First-principles data

Compound; Case; Theory; Remark; Result
bare Ru(0001); band of the up-and-down vibration of H bonded to three Ru (2 modes per cell) at the reacting site after the step SiH2Cl* → SiH2* + Cl* (earlier: SiH2Cl2 dissociates at its bond to Cl), 1.0 nm² cell; rev-vdW-DF2; "not checked against measurements; two H had left the Si atom beforehand, which the equation doesn't show; the product may have lower forms"; per-cell infrared absorption intensity for light polarized normal to the surface 0.3 km/mol
alpha-cristobalite SiO2 (101) surface carrying 4.9 × 10¹⁴ single silanols/cm²; band of the C-H stretch of CH bonded to two C and Ru (5 modes per cell) at the reacting site before the step O-Ru(C5H5)* + H2O + H2O → O-Ru(OH)* + CpH + H2O (earlier: RuCp2 binds at O-H and loses Cp as CpH), 1.6 nm² supercell; r2SCAN+rVV10; not checked against measurements; per-cell infrared absorption intensity for light polarized normal to the surface 2.8 km/mol
Mo(110) (clean); "band of the C-H stretch of CH3 bonded to Mo and Si (the lower in wavenumber of 2 such; 2 modes per cell) at the reacting site before the step Cl* + SiMe3* → SiMe3Cl (earlier: SiMe3Cl dissociates at its bond to Cl), 1.1 nm² supercell"; DFT-PBEsol; not checked against measurements; per-cell infrared absorption intensity for light polarized normal to the surface 0.7 km/mol
a-InGaZnO4 terminated by OH at an areal density of 6.9 nm⁻²; "band of the bend of OH bonded to Ga and In (mixed with the bend of OH bonded to two Zn; the 3rd highest in wavenumber of 4 such; one mode per cell) at the reacting site before the step O-H* + O-WF5* → (O)2WF4* + HF (earlier: WF6 binds at O-H and loses F as HF), 1.2 nm² supercell"; rev-vdW-DF2; "not checked against measurements; one small patch, and a learned potential made the glass"; per-cell infrared absorption intensity for light polarized normal to the surface 5.9 km/mol
otherwise hydrogen-covered silicon (110) face; band of the antisymmetric Ge-H stretch of GeH3 bonded to Ge (one mode per cell) at the reacting site before the step GeH3* → GeH* + H2(g) (at two bonded surface atoms (Ge-GeH3 and Ge-H)), 1.3 nm² supercell; r2SCAN+rVV10; not checked against measurements; per-cell infrared absorption intensity for light polarized normal to the surface 0.5 km/mol
β-Si3N4(10-10) with 4.5 NH2/nm² and 4.5 NH/nm²; "band of the Hf-Cl stretch of Cl bonded to Hf (the lower in wavenumber of 2 such; one mode per cell) at the reacting site after the step N-H* + HfCl4 → N-HfCl3* + HCl, 1.3 nm² supercell"; DFT-PBEsol; "not checked against measurements; the product may have lower forms; less sure, as it couples to atoms that were held; rough, from few k-points"; sum of the two in-plane components of the infrared intensity per cell 50 km/mol
clean Si0.5Ge0.5(001)-2×1; "band of the twist of SiH2 bonded to two Si (mixed with the wag of SiH2 bonded to two Si; rock of SiH3 bonded to Si; one mode per cell) at the reacting site after the step Si2H6(g) → Si2H5* + H* (at the two atoms of one dimer (bare Si and bare Si)), 2.5 nm² cell"; DFT-PBEsol; "not checked against measurements; the product may have lower forms"; per-cell infrared absorption intensity for light polarized normal to the surface 11 km/mol
Ir(111) (clean); band of the up-and-down vibration of H bonded to three Ir (one mode per cell) at the reacting site after the step SiHMe3 → SiMe3* + H*, 1.0 nm² supercell; DFT-PBEsol; "not checked against measurements; the product may have lower forms"; per-cell infrared absorption intensity for light polarized normal to the surface 0.0 km/mol